First-principles data

We ran r2SCANh on Ge6O24RhTaZn8 [P-1, no. 2] and found that its formation enthalpy is -1.74 eV per atom.